[PBE] KCoMnAs2 (I-4m2) (remark: doubtful): net magnetic moment = 0.29 μB per atom
[GFN1-xTB (tight binding)] TiWS3Se (P3m1): density of states within about 0.2 eV of the Fermi level = 0.441 states/eV per atom
[PBE] Ru4Cu3CaO12 (Im-3): net magnetic moment = 0.19 μB per atom
[HSE06] TaMo3S5Se3 (P3m1) (remark: doubtful): net magnetic moment = 0.00 μB per atom